Simulation summary

According to r2SCAN ΔSCF on r2SCAN+rVV10 geometries, a C atom (in C5H7O2; bonded to H and 2 C) of reacted acetylacetone (enol) (split into C5H7O2 (on In) and H (on O)) on fluorinated bixbyite In2O3(111), with 3.4 bridging F per nm² (coverage 0.56 per nm²) (remark: its lab check passed, but had no case like this; other products may be lower) has a core-level C 1s binding energy (from the vacuum level of the adsorbate-free surface, calibrated to one measured line) of 289.55 eV.
At the TASK level, an O vacancy near the interface of amorphous Al2O3 on amorphous SiO2 (3.2 Å into the amorphous Al2O3 from interface 2, at a site bonded to 3 Al) (remark: one site in one model; a metastable level in HSE06; not converged with the cell's size; an unsure charge correction; a lower structure may be missing; the same calculation in HSE06 missed its lab check) shows a transition level above valence band of amorphous Al2O3 (+2/+1) of 3.69 eV.
At the PBEsol on HSE06 geometries level, B incorporated on the Si sublattice complexed with Mg incorporated on the Si sublattice (B_Si–Mg_Si) in β-silicon nitride (space group P6₃/m, no. 176) (charge -2, spin 1/2, about Cs symmetry, nucleus: Si with 4 N at 1.73 to 1.77 Å, 3.19 Å from the atom with the most spin, mean of 2 alike) (remark: the isotropic part lacks core polarization) shows an isotropic ²⁹Si hyperfine coupling a of 3.74 MHz and an axial ²⁹Si hyperfine coupling b (A∥ = a + 2b) of -0.61 MHz.
According to optB88-vdW//rev-vdW-DF2, the reaction HF* → F* + H* on Al/Ir-terminated IrAl(110) precovered with 11.7 F per nm² (1.02 nm² cell) (remark: the same calculation in rev-vdW-DF2 missed its lab check on clean surfaces' barriers; the layer has a lower arrangement that the search missed; the surface itself rearranges; counts from the reactant's rearranged layer; the top may be too high, as its layer is in a higher form than the reactant's; may include a further rebuilding of the surface; any barrier to entering the layer is left out) has an energy of the transition state relative to the gas-phase reactant of 0.09 eV.
According to HSE, N on O's site next to Ti on Mg's site in MgO (space group Fm-3m) (charge 0, spin 1/2, about C4v symmetry, nucleus: O with 5 Mg at 2.09 to 2.14 Å and 1 Ti at 2.13 Å, 2.13 Å from the atom with the most spin, mean of 4 alike) has a principal ¹⁷O hyperfine value (smallest in size) of 4.62 MHz, a principal ¹⁷O hyperfine value (middle in size) of 4.88 MHz, a principal ¹⁷O hyperfine value (largest in size) of -6.28 MHz and a core-polarization part of the isotropic ¹⁷O hyperfine coupling of 1.79 MHz.
According to ωB97M-V//ωB97X-D3(BJ), gas-phase Al(N(CH₃)₂)3 + F -> Al(CH₃NCH₂)(N(CH₃)₂)2 + HF has a reaction enthalpy at 298 K of -183.7 kJ/mol, a Gibbs energy of reaction at 100 °C and 1 bar of -197.9 kJ/mol, a Gibbs energy of reaction at 200 °C and 1 bar of -202.0 kJ/mol, a Gibbs energy of reaction at 300 °C and 1 bar of -206.3 kJ/mol and a Gibbs energy of reaction at 400 °C and 1 bar of -210.6 kJ/mol.
At the HSE06 on r2SCAN geometries level, Zn on Ga's site at the Ga core of the perfect 60° dislocation in gallium arsenide (GaAs) (space group F4̄3m, no. 216) (Burgers vector 1/2⟨110⟩, line along ⟨110⟩, glide plane (111), core structure: glide set, with a 5/7 ring and a single period, one defect per 16.0 Å of line) (remark: not checked against measurements) shows a most stable charge state (at the core, Fermi level at mid-gap) of -1 e and a most stable charge state (in the bulk, Fermi level at mid-gap) of -1 e.
According to r2SCAN on HSE06 geometries, Ge incorporated on the Zr sublattice complexed with Sc incorporated on the Zr sublattice (Ge_Zr–Sc_Zr) in m-zirconia (charge 0, spin 1/2, about C1 symmetry, nucleus: Zr with 7 O at 2.04 to 2.32 Å, 3.68 Å from the atom with the most spin) (remark: a lower, rearranged state exists; the isotropic part lacks core polarization; in a test radical the isotropic part was over 25% off the all-electron value) has an axial ⁹¹Zr hyperfine coupling b (A∥ = a + 2b) of -1.14 MHz.
At the r2SCAN ΔSCF on r2SCAN+rVV10 geometries level, an N atom (bonded to 2 C and W, and to Hf of the surface; one of 2 alike) of intact adsorbed W(NtBu)2(NMe2)2 on hydroxylated monoclinic HfO2(-111), with 2.3 terminal OH and 2.3 bridging OH per nm² (coverage 0.57 per nm²) (remark: not checked against measurements; at best metastable, as a reacted form is lower) shows a core-level N 1s binding-energy shift (relative to N bonded to 2 C and W in gaseous W(NtBu)2(NMe2)2) of -0.31 eV, an initial-state part of the N 1s shift (relative to N bonded to 2 C and W in gaseous W(NtBu)2(NMe2)2) of 0.63 eV and a final-state (screening) part of the N 1s shift (relative to N bonded to 2 C and W in gaseous W(NtBu)2(NMe2)2) of -0.94 eV.
At the HSE06 ΔSCF on r2SCAN geometries level, a Ga atom (with a share of the trapped electrons; neighbours O at 1.89, 1.92 and 2.00 Å; nearest metal Zn at 2.60 Å; 1.37 Å from the defect) at an O vacancy holding one H (charge -1; as H on metal; the missing O was bonded to 2 Ga and 1 Zn; nearest metals Ga at 1.4 Å, Zn at 1.9 Å, Ga at 2.3 Å, Ga at 3.0 Å and Zn at 3.4 Å) in amorphous InGaZnO4 (remark: not checked against measurements; a learned potential made the glass; it may ionize in a larger cell; metals trap two of the electrons, and in HSE06 such forms are almost never as stable as charge +1; without the cell's charged background, about 0.2 eV higher per unit of positive charge) shows a core-level Ga 2p binding-energy shift (relative to its element's mean in the defect-free film) of -1.05 eV.
According to PBE0-D3(BJ)//ωB97X-D3(BJ), the gas-phase oxidative addition NbCp(CO)3 + HI → NbHCpI(CO)3 (remark: the same calculation in ωB97M-V missed its lab check on transition metals' reaction enthalpies) has a reaction enthalpy at 298 K of -189.2 kJ/mol.
At the r2SCAN+rVV10 with HSE06 band edges level, Sc incorporated on the Zn sublattice (Sc_Zn) in MgZnSe₂ (space group P4̄m2, no. 115) (an ordered alloy) (remark: a further charge may be stable; this method missed its lab check) shows a highest stable charge of 1 e and a lowest stable charge of 0.00 e.
According to r2SCAN+rVV10//rev-vdW-DF2, Zr(CH2)(CH3)Cp2 adsorbed on Al-terminated D023-ZrAl3(110) (remark: the same calculation in rev-vdW-DF2 missed its lab check) has a formation energy (against Zr(s), CH4(g) and H2(g)) of 10.85 eV.
At the r²SCAN level, a Ga atom (bonded to 4 O; 2.64 Å from the defect) at interstitial H (charge +1; as a hydroxyl; nearest metals In at 2.5 Å, In at 2.6 Å, Ga at 2.6 Å, In at 3.0 Å and In at 3.3 Å) in amorphous In-Ga-O with In:Ga = 2:1 (remark: such values missed their lab check; a learned potential made the glass) shows a quadrupole coupling C_Q of ⁷¹Ga of 5.9 MHz and a field-gradient asymmetry η of 0.67.
According to r2SCAN with HSE06 band edges, Ru on Si's site in ZrSiO4 (space group I41/amd) (remark: less sure for a partly filled d or f shell; a charge may not be stable; the host's gap may be too narrow) has a transition level above valence band (-1/-2) of 5.09 eV, a transition level below conduction band (-1/-2) of 1.36 eV, a transition level above valence band (-2/-3) of 5.11 eV and a transition level below conduction band (-2/-3) of 1.33 eV.
According to HISS, a Si dangling bond (backed by two Si and one O) with added Cl near the interface of Al2O3 on Si(001) (0.6 Å into the Si from interface 1, the upper (001) face of Si against Al2O3) (remark: one site in one model; the site was built around H, so may be tight; a lower structure may be missing; not checked against measurements) has a passivation reaction energy (negative if exothermic) exchanging atoms with Cl2 molecules (Fermi level at mid-gap of Si) of -2.32 eV and a passivation reaction energy (negative if exothermic) from HCl, releasing 1/2 H2 (Fermi level at mid-gap of Si) of -1.30 eV.
According to GGA-PBEsol, silver atom replacing aluminum at the Σ3 [11̄0](111) symmetric tilt grain boundary in RuAl of CsCl type (one solute atom per 0.62 nm²) (remark: not checked against measurements) has a segregation energy from a substitutional site in bulk RuAl (negative if bound) (most stable site) of -1.14 eV.
At the DD-RSH-CAM level, interstitial Si (Siᵢ) in ScAl₇N₈ (space group Cm, no. 8) (an ordered alloy) shows a distance from the Si atom to its nearest neighbour, N (charge 0) of 1.67 Å.
At the HSE level, a near-interfacial (V_In + 2 H) defect in the a-Al₂O₃/bixbyite In₂O₃(001) heterostructure (3.7 Å into the bixbyite In2O3 from interface 1) (remark: one site in one model; this method missed its lab check) shows an isotropic O-17 hyperfine coupling of the atom with the most spin (charge state +1) of -24.2 MHz.
At the RPBE on rescaled r2SCAN geometries level, Br trapped at a vacancy of Mo in molybdenum mononitride (MoN) (space group Pnma, no. 62) (Br next to 5 Mo and 6 N, host N displaced off the lattice sites) (remark: not checked against measurements; the small cell strains the interstitial, raising its energy; the small cell strains the trapped impurity, raising its energy) shows a binding energy of interstitial Br to the vacancy (positive if they attract, without zero-point energy) of 2.33 eV and a binding energy of interstitial Br to the vacancy (positive if they attract, with zero-point energy from r2SCAN) of 2.34 eV.
At the r²SCAN level, O at an interstitial site in amorphous In-Ga oxide (In:Ga = 1:1 at. ratio) (at a site where it rests at charge 0 as a peroxide ion, with O bonded to Ga at 2.00 Å, In at 2.16 Å, and O bonded to In at 2.22 Å, In at 2.34 Å, In at 2.53 Å, Fermi level at the conduction band minimum, against ½O2) (remark: a learned potential made the glass; not checked against measurements, and a related check on crystals missed; a single hole may be bound too weakly; one site in one model; includes a lasting rearrangement of the glass) shows a formation energy (charge -1) of 0.16 eV.
At the HSE level, H interstitial close to the Si(001)/Si₂N₂O interface (1.3 Å into the Si from interface 2, bonded to 2 Si at charge +1, bonded to 1 Si at charge -1) (remark: one site in one model; this method missed its lab check) shows an isotropic Si-29 hyperfine coupling of the atom with the most spin (charge state 0) of -279.1 MHz.
At the HSE level, Sr on Hf's site in HfZrO4 (space group Pc) (polar orthorhombic phase, Hf and Zr in alternate (001) planes, charge -1, spin 1/2, about C1 symmetry, nucleus: Zr with 7 O at 2.03 to 2.29 Å, 4.01 Å from the atom with the most spin) (remark: this charge is never the stable one; the isotropic part is numerically unsure by about 3 MHz; the isotropic part lacks core polarization) shows an isotropic ⁹¹Zr hyperfine coupling a of -16.2 MHz.
At the r2SCAN+rVV10 level, the reaction Ta-N + NH3 → Ta-NH2 + H-N of one molecule with one Ta-N bond in amorphous-phase Ta₃N₅ (at one 2.06 Å bond picked as typical, with the attacked Ta bonded to 5 N, and the leaving N to 4 Ta at angles of 100°, 112° and 134° to the bond) (remark: a learned potential made the glass; other bonds change too) shows a zero-point correction to the energy of the molecule beside the bond before it reacts (relative to the free gas and the empty glass) of 0.15 eV.
At the HSE level, a C vacancy near the interface of nitrided SiO₂ on the polar faces of 4H-SiC (3.2 Å into the 4H-SiC from interface 2, the C face, (000-1), of 4H-SiC against nitrided SiO2, at a site bonded to 4 Si) (remark: one site in one model; involves a charge that breaks a bond of the interface's own) shows a net spin moment (charge state -2) of 0.00 μB and a shortest distance across the vacancy, Si-Si (charge state -2) of 2.53 Å.
According to HSE06 on r2SCAN geometries, an O atom (bonded to 1 Ga and 3 Zn at 1.88 to 2.12 Å) in amorphous Ga-Zn oxide (Ga:Zn = 1:1) (defect-free, quenched sample 7) (remark: such values missed their lab check; a learned potential made the glass) has a quadrupole coupling C_Q of ¹⁷O of 1.74 MHz.
At the r²SCAN level, an O atom (bonded to 4 Zn; 2.80 Å from the defect) at an O vacancy holding one H (charge -1; as H on metal; the missing O was bonded to 3 In and 1 Zn; nearest metals In at 1.6 Å, In at 2.0 Å, Zn at 2.3 Å, In at 2.7 Å and In at 3.6 Å) in amorphous In-Zn-O with In:Zn = 1:3 (remark: not checked against measurements; a learned potential made the glass; it may ionize in a larger cell; metals trap two of the electrons, and in HSE06 such forms are almost never as stable as charge +1; without the cell's charged background, about 0.2 eV higher per unit of positive charge; with the core hole its sign may differ) shows an initial-state O 1s binding-energy shift (relative to its element's mean in the defect-free film) of -0.20 eV and an initial-state O 1s binding-energy shift (relative to the same atom without the defect) of 0.04 eV.
At the r2SCAN+rVV10 level, Si0.5Ge0.5(100)-(2×1), with one H on each dimer atom, after adsorbing 4.9 HCl per nm² (1.23 nm² cell) (remark: a rebuilt layer, which a real surface needn't reach; one random arrangement of the alloy; this method missed its lab check on level shifts) shows a shift of the vacuum level from the unmodified surface (against the potential deep in the slab) of 0.52 eV.
According to TASK on r2SCAN geometries, B-substituted InGaZnO₄ (R3m, 11.1% of the In sublattice, 1.4×10²¹ cm⁻³) (crystal with Ga and Zn in separate layers, periodic array of neutral dopants, at the undoped r2SCAN lattice, site symmetry m, no spin-orbit coupling) (remark: not checked against measurements; another form is close in energy, and other methods may prefer it) has a shift of the valence band edge on doping (aligned at the host's cores) of 0.039 eV, a spectral weight kept by the valence band edge of 97 %, a share of the valence band edge on B of 0.0 %, a shift of the conduction band edge on doping (aligned at the host's cores) of -0.011 eV, a spectral weight kept by the conduction band edge of 94 % and a share of the conduction band edge on B of 0.7 %.
According to HSE, F incorporated on the O sublattice complexed with Zr incorporated on the Al sublattice (F_O–Zr_Al) in corundum (alumina) (charge -1, spin 1/2, about C1 symmetry, nucleus: O with 4 Al at 1.88 to 1.98 Å, 3.3 Å from the atom with the most spin) has an isotropic ¹⁷O hyperfine coupling a of -39.6 MHz, an axial ¹⁷O hyperfine coupling b (A∥ = a + 2b) of -5.03 MHz, a quadrupole coupling eQVzz/h of ¹⁷O of 2.30 MHz, a field-gradient asymmetry η of 0.48, a net spin on the atom (in its Voronoi cell) of 0.056 electrons and a net s spin on the atom (in its PAW sphere) of 0.004 electrons.
At the rev-vdW-DF2 level, NO on Cp-precovered Ru(0001) (1.9 Cp/nm²) (1.59 nm² cell) (remark: this method missed its lab check on clean surfaces; the clean surface's cell may differ in width) shows a change in adsorption energy from the clean surface (positive if weaker) of -0.14 eV.
At the HSE06 ΔSCF on r2SCAN geometries level, an In atom (neighbours O at 2.06, 2.09, 2.09, 2.18, 2.40 and 2.53 Å; nearest metal Ga at 2.95 Å; 2.69 Å from the defect) at interstitial H (charge +1; as a hydroxyl; nearest metals Ga at 2.5 Å, In at 2.6 Å, Ga at 2.6 Å, In at 2.7 Å and In at 2.9 Å) in amorphous In-Ga oxide (In:Ga = 1:2) (remark: not checked against measurements; a learned potential made the glass; without the cell's charged background, about 0.2 eV higher per unit of positive charge) shows a core-level In 3d binding-energy shift (relative to its element's mean in the defect-free film) of 0.58 eV.